Calculated properties

NiHgAs2O7 in C2/c, No. 15 by PBE+U => largest spin moment on one atom 1.810 μB
LiKSe in P4/nmm, No. 129, ε_[100] = -0.8%, uniaxial by r²SCAN+D3(BJ) (remark: without LO-TO splitting) => highest zone-center phonon 384 cm⁻¹